First-principles data

GdSnAl3 (space group I4mm) by r2SCAN meta-GGA -> formation energy per atom -0.19 eV per atom
triclinic PbZn2SiSbP3 (space group #1) by r2SCAN+rVV10 -> formation energy per atom -0.12 eV per atom
trigonal Bi2NbHf3P2 (space group #156) by HSE06 hybrid DFT -> formation energy per atom -0.83 eV per atom
rhombohedral Ru2CO (space group #160) by DFT-LDA -> formation energy per atom 0.07 eV per atom
tetragonal Ni2TaB2 (space group #139) by RPA@r2SCAN -> formation energy per atom -0.48 eV per atom
orthorhombic AlPt4Ti (space group #65) by r2SCAN+SOC -> formation energy per atom -0.84 eV per atom
tetragonal SnSrLi2Te4 (space group #121) by BLYP (remark: doubtful: it relaxed to a cell whose proportions differ from the given one's by over 8%) -> formation energy per atom -0.97 eV per atom
monoclinic PbK3Se3 (space group #12) by DFT (PBEsol) -> formation energy per atom -0.85 eV per atom
monoclinic Nb2PtS4Se2 (space group #12) by BEEF-vdW -> formation energy per atom -0.82 eV per atom
trigonal Cs6OTe2 (space group #164) by PBEsol+D4 -> formation energy per atom -1.08 eV per atom
monoclinic Ni2Pt3 (space group #12) by PET-OMat-S (machine-learned potential) -> formation energy per atom -0.07 eV per atom
orthorhombic AgPtCa6 (space group #38) by DFT-LDA -> formation energy per atom -0.41 eV per atom
monoclinic ordered Cd0.5Hg0.5Se0.5S0.5 (space group #9) by HSE06 hybrid DFT -> formation energy per atom -0.52 eV per atom
tetragonal LaBa3C4 (space group #139) by r2SCAN meta-GGA (remark: doubtful: a missing or small moment may come from starting with too little spin, or none) -> formation energy per atom 1.02 eV per atom
tetragonal Sn2Co (space group #140) by DFT (PBEsol) -> formation energy per atom -0.14 eV per atom
Sn2TeSe4S2 (space group C2) by r2SCAN+rVV10 -> formation energy per atom -0.32 eV per atom